crystal & space group & system & functional & density of electronic states g(E) within roughly 0.4 eV on either side of the Fermi level [states/eV per atom] \\
\hline
GeSi6C6Sn & Cm & neutral C-on-Si antisite (site 2 of 6), 42-atom cell & r2SCAN & 0.096 \\
Ga6As2PSb3 & P31m & - & PBEsol+D3(BJ) & 0.069 \\
rock-salt YSb & - & Sb_i^{×}, 32-atom cell & LDA & 0.315 \\
CoP & Pnma & - & LDA & 0.483 \\
ordered Hf0.5Ti0.5Si2 & Amm2 & Ga_Si (site 3 of 4), 25% Ga & optB88-vdW & 0.311 \\
B2 ZrRu & Pm-3m & - & r²SCAN+rVV10 & 0.296 \\
Cu2NF & P-4m2 & V_N^{×}, 32-atom cell & PBEsol & 0.372 \\
ReRuB4 & P-6m2 & - & r²SCAN+rVV10 & 0.187 \\